{"formula": "AlN(0001), with three F for every four top Al atoms", "case": "surface Al atom (bonded to 3 N, and to C of the adsorbate; 1.8 Å below the adsorbate-free surface's top heavy atom) beside reacted InMe3 (split into C2H6In (on Al and F) and CH3 (on Al)), coverage 1.00 per nm²", "xc": "PBEsol ΔSCF on r2SCAN+rVV10 geometries", "remark": "its lab check passed, but had no case like this; the slab has an unscreened polarization field; the slab's own field lowers the top's lines by roughly 0.55 eV against the substrate's; its calibration, in a metal, may not carry over; other products may be lower", "Al 2p3/2 core-level binding energy (CLBE, from the surface's pre-adsorption vacuum level, aligned to one measured peak) [eV]": 80.22}
{"formula": "bare Al(111) surface", "case": "surface Al atom (bonded to 9 Al, and to Si of the adsorbate; 0.1 Å above the adsorbate-free surface's top heavy atom) beside the adsorbed product of the step SiCl4 → SiCl3* + Cl*, adsorbed at an areal density of 0.91/nm²", "xc": "PBEsol ΔSCF on r2SCAN+rVV10 geometries", "remark": "its lab check passed, but had no case like this; the product may have lower forms", "Al 2p3/2 core-level binding energy (CLBE, Fermi-level reference, aligned to one measured peak) [eV]": 72.60, "EB(Al 2p3/2) − EB(substrate Al 2p3/2) [eV]": -0.04}
{"formula": "hydroxylated α-Al2O3(0001), with 15.3 bridging OH per nm²", "case": "Al atom (bonded to 3 N, and to O of the surface) of intact adsorbed Al(NMe2)3, coverage 0.73 per nm²", "xc": "HSE06 ΔSCF on r2SCAN+rVV10 geometries", "remark": "its lab check passed, but had no case like this; its calibration, in a metal, may not carry over", "Al 2p3/2 core-level binding energy (CLBE, from the surface's pre-adsorption vacuum level, aligned to one measured peak) [eV]": 77.34}